Simulation summary

Crystal & Space group & Case & Method & Remark & Substitutional energy [eV] \\
\hline
Pd7SnP2Te2 & I4/mmm & As substituting for Te, 1 in 4 & MACE-MPA-0 (machine-learned potential) & - & 0.70 \\
molybdenum mononitride (MoN) & P6$_3$/mmc, No. 194 & Mo-site Au (Au$_\text{Mo}$) (site 2 of 2), 1 in 16 & optB88-vdW & doubtful: it includes the strain energy of another functional's geometry & 5.25 \\
CrInBF$_6$ & P1, No. 1 & Cr-site Cu (Cu$_\text{Cr}$), 1 in 4 & DFT-PBEsol & - & 1.19 \\
Sc$_4$SbS$_3$ & P6$_3$/mmc, No. 194 & Sb-site Mn (Mn$_\text{Sb}$), 1 in 6 & DFT-PBEsol & doubtful & 3.26 \\
Fe3Ge & Fm-3m & Co substituting for Ge, 1 in 8 & optB88-vdW & doubtful: it includes the strain energy of another functional's geometry & 0.47 \\
Rh$_4$YB$_4$ & P4$_2$/nmc, No. 137 & B-site N (N$_\text{B}$), 1 in 16 & PET-OMat-S (machine-learned potential) & - & 1.53 \\
GaMn$_2$Ta & Fm-3m, No. 225 & Ta-site Ti (Ti$_\text{Ta}$), 1 in 8 & DFT-PBEsol & - & -0.26 \\
molybdenum diphosphide (MoP$_2$) & Cmc2$_1$, No. 36 & P-site F (F$_\text{P}$) (5-fold site), 1 in 24 & DFT-HSE06 & doubtful: it includes the strain energy of another functional's geometry & 1.67 \\